Q: What does r²SCAN+D3(BJ)-ATM give for Cu3NbSe3Te (space group R3m)?
A: The E_form is -0.52 eV atom⁻¹.

Q: What does r2SCAN give for Sn3C (space group P6_3mc)?
A: The V/N is 24.0 Å3/atom.